Within r²SCAN, K2ZnSnSe4 in I-42m is found to have a volume of 27.5 Å³ per atom.

Ba2RuO3 in Immm was studied in r²SCAN, where its volume equals 17.6 Å³ per atom.

Within derived from HSE06, and from the study of self-trapping (r2SCAN, with the carrier's self-interaction removed), with any spin-orbit correction, Zr3GeO8 in I-42m is found to have a theoretical band gap, with any spin-orbit shift, less the depth of the self-trapped hole's level of 4.36 eV.

The (102) surface plane of Ba2HfTiO6 in P4mm was studied in r²SCAN, where its surface energy equals 1.31 J/m².

Within r²SCAN, BaMg2(PO4)2 in P-3 is found to have a shear modulus of 25 GPa and a Young's modulus of 68 GPa.

Within r²SCAN, Cs2MgCl4 in I4/mmm is found to have a formation energy of -2.27 eV per atom.

BaSrCo2O6 in P-6m2 was studied in r²SCAN (remark: the magnetic order is undecided), where its net magnetic moment equals 0.20 μB per atom.

The (101) surface plane of LiRu2O6 in P42/mnm was studied in r²SCAN, where its surface energy equals 0.55 J/m².